Computed values

When a thin (100)-oriented layer of Zr2Sn (approx. thickness 8 Å, Pb instead of the outermost Sn) is calculated with DFT (PBEsol), the work function is 3.86 eV. When the (100) SrMgSn surface in Pnma, orthorhombic (4.0 Å thick film) is calculated with r2SCAN meta-GGA, the work function is 3.18 eV. We ran vdW-DF2 on the (001) CoNiSi2 surface in P21, monoclinic (13.3 Å thick film) and found that its work function is 4.78 eV. When a (001) film of Hf2O (about 8 Å thick, with Ti for the outermost Hf) is calculated with DFT (PBEsol), the work function is 3.45 eV. When the (010) surface of TiV2C2 in Immm (8.0 Å film) is calculated with r2SCAN meta-GGA, the work function is 4.05 eV. When the (110) LuAu4 surface in I4/m, tetragonal (14.1 Å thick film) is calculated with BLYP, the work function is 4.16 eV. We ran DFT (PBEsol) on the (010) SrPtCuAl5 surface in Imm2, orthorhombic (14.6 Å thick film) and found that its work function is 3.90 eV. When the (110) Mg2RhAu surface in P4/mmm, tetragonal (9.1 Å thick film) is calculated with WC (remark: doubtful), the work function is 4.13 eV. We ran v2-sregTM on the (101) CaLa4N4 surface in I4/m, tetragonal (8.9 Å thick film) and found that its work function is 2.54 eV. We ran HSE06 hybrid DFT on the (10-10) surface of LaNiIn in P-62m (12.8 Å film) and found that its work function is 2.72 eV. When the (10-10) BaPdAg2 surface in R-3m, rhombohedral (8.0 Å thick film) is calculated with r2SCAN meta-GGA (remark: doubtful: the cells may differ in a second way, such as a distortion that only some of them made, so their differences needn't come from the stated change), the work function is 3.53 eV. We ran r2SCAN meta-GGA on the (110) Ti3Ni5 surface in P4/mmm, tetragonal (6.5 Å thick film) and found that its work function is 4.31 eV. We ran HISS on the (110) RuPtNiAl3 surface in P4mm, tetragonal (8.6 Å thick film) (remark: doubtful) and found that its work function is 4.99 eV. We ran r2SCAN meta-GGA on the (010) Pt3In2Sb surface in Cmcm, orthorhombic (7.1 Å thick film) and found that its work function is 4.31 eV. When the (010) TiNbNi surface in Ima2, orthorhombic (12.1 Å thick film) is calculated with HLE17, the work function is 3.76 eV. When a thin (10-10)-oriented layer of Ti2ZnN (approx. thickness 13 Å, Cr instead of the outermost Ti) is calculated with HSE06 hybrid DFT (remark: doubtful), the work function is 3.42 eV. When a thin (110)-oriented layer of CaLaCuGa (approx. thickness 10 Å, Ba instead of the outermost Ca) is calculated with HSE06 hybrid DFT, the work function is 2.28 eV. We ran HSE06 hybrid DFT on the (110) MoIr2Al surface in P4/mmm, tetragonal (4.0 Å thick film) and found that its work function is 4.84 eV. We ran DFT (PBEsol) on the (110) CaLa5 surface in P4/mmm, tetragonal (5.1 Å thick film) and found that its work function is 2.95 eV. When the (11-20) CoAu3Al6 surface in P3m1, trigonal (8.5 Å thick film) is calculated with BEEF-vdW, the work function is 4.76 eV. When a 2D sheet of WV3Se8 is calculated with HSE12s (remark: doubtful: this k-mesh is coarse for a metal), the work function is 5.83 eV. When the (110) Ti2Nb2CN3 surface in P4mm, tetragonal (8.7 Å thick film) is calculated with r2SCAN+rVV10, the work function is 3.12 eV. We ran r2SCAN meta-GGA on a (100) film of LaAuInGa2 (about 9 Å thick ({100} on the underlying tetragonal axes), with Al for the outermost Ga) and found that its work function is 4.10 eV. When a thin (11-20)-oriented layer of Ni2AgIn2 (thickness: approx. 9 Å) is calculated with DFT (PBEsol), the work function is 4.45 eV. When the (110) VHfTaC3 surface in I4mm, tetragonal (8.8 Å thick film) is calculated with r2SCAN+D3(BJ), the work function is 3.53 eV. We ran HSE06 hybrid DFT on the (110) HfMnIrRh surface in F-43m, cubic (4.4 Å thick film) (remark: doubtful) and found that its work function is 4.15 eV. We ran r2SCAN meta-GGA on the (001) surface of V2Pd3 in Cmcm (4.3 Å film) and found that its work function is 4.68 eV. When the (111) Ti3Sb surface in Pm-3m, cubic (9.5 Å thick film) is calculated with r2SCAN meta-GGA, the work function is 4.12 eV. We ran r2SCAN meta-GGA on the (10-10) IrCo2NiGa4 surface in R-3m, rhombohedral (3.6 Å thick film) and found that its work function is 4.43 eV. We ran DFT-LDA on the (101) V8Sn surface in I4/mmm, tetragonal (11.5 Å thick film) and found that its work function is 3.49 eV. When the (100) CaNi2Ga2 surface in P4/nmm, tetragonal (6.2 Å thick film) is calculated with DFT (PBEsol), the work function is 3.90 eV. We ran WC on a (001) film of TiSe2 (about 8 Å thick, with Te for the outermost Se) and found that its work function is 4.94 eV.